Crystal  Space group  System  Functional  Remark  Result
yttrium disilicide  -  thin (110)-oriented layer, approx. thickness 8 Å, La instead of the outermost Y  HISS+SOC  -  density of states within about 0.2 eV of the Fermi energy 0.343 states/eV per atom
V3Nb3C4  Amm2, orthorhombic  -  r2SCAN  -  bulk modulus 266 GPa
zirconium dodecaboride (001) surface  Fm-3m, cubic  11.0 Å thick  LDA  -  density of states within about 0.2 eV of the Fermi energy 0.169 states/eV per atom
NiEuSi2 (001) surface  Cmcm, orthorhombic  6.0 Å thick  HSE06  not the ground state  net magnetic moment μ 1.79 μB per atom
Nb3B4  C2/m, monoclinic  substitutional Ta impurity at the Nb site (7-fold site), 1 of 15 replaced  vdW-DF2  -  density of states within about 0.4 eV of the Fermi energy 0.307 states/eV per atom
In7NAs6  R3m  neutral In vacancy (site 1 of 7), 42-atom cell  r2SCAN+D3(BJ)  doubtful  net magnetic moment of the simulation cell (spin only) 1.007 Bohr magnetons
Al3AuIr2Zr3 (10-10) surface  P-62m, hexagonal  6.3 Å thick  PBEsol  -  density of states within about 0.2 eV of the Fermi energy 0.826 states/eV per atom
Mn2YbGe2 (100) surface  I4/mmm, tetragonal  3.9 Å thick  PBEsol  doubtful  density of states within about 0.2 eV of the Fermi energy 1.264 states/eV per atom; spin polarization near the Fermi level -23.52 %
ordered InP0.25As0.25Sb0.5  P3m1, trigonal  substitutional Bi impurity at the As site, 1 of 4 replaced  r2SCAN  -  theoretical energy gap between occupied and unoccupied states 0.000 eV
Sn2Pt2SSe7  P1  neutral S-on-Sn antisite, 36-atom cell, from the pure elements  HSE06  doubtful: it includes the strain energy of another functional's geometry  energy of formation 3.10 eV
GaCuMg4 (001) surface  C2/c, monoclinic  7.2 Å thick  LDA  -  density of states within about 0.2 eV of the Fermi energy 0.431 states/eV per atom
Al3V12Ge  Pmmm, orthorhombic  neutral vanadium-on-Al antisite defect (site 2 of 2), simulation box of 32 atoms  r2SCAN+SOC  -  density of states within about 0.4 eV of the Fermi energy 1.213 states/eV per atom
TiFe2Ir  F-43m  neutral Fe vacancy (next to 4 Fe and 4 Ti), 32-atom cell  EV93  -  density of states within about 0.4 eV of the Fermi energy 0.532 states/eV per atom; spin polarization near the Fermi level -17.49 %; net magnetic moment of the simulation cell (spin only) 36.84 Bohr magnetons; largest local spin magnetic moment μ_spin 2.915 Bohr magnetons
Cu7Co  P2/m, monoclinic  substitutional Au impurity at the Cu site (site 4 of 5), 1 of 28 replaced  PBEsol  -  density of states within about 0.4 eV of the Fermi energy 0.560 states/eV per atom; spin polarization near the Fermi level -41.24 %; net magnetic moment of the simulation cell (spin only) 5.304 Bohr magnetons; largest local spin magnetic moment μ_spin 1.380 Bohr magnetons
V2Ti2SiC2  C2/m, monoclinic  -  MACE-MPA-0 (machine-learned potential)  doubtful: it relaxed to a cell whose proportions differ from the given one's by over 8%  Hill-averaged shear modulus GH 69.30 GPa; VRH Young's modulus 173.6 GPa; largest normal-mode wavenumber at the simulation cell's Brillouin-zone center 592.8 cm^-1; mixing enthalpy with respect to C2/m Ti2V2C3 and C2/m Ti2V2Si3 171.8 meV/atom; Voigt-Reuss-Hill Poisson ratio ν_VRH 0.253; aggregate compressional wave velocity VP 6.822 km/s
VRu3  Pm-3m  -  vdW-DF-cx  -  theoretical energy gap 0.00 eV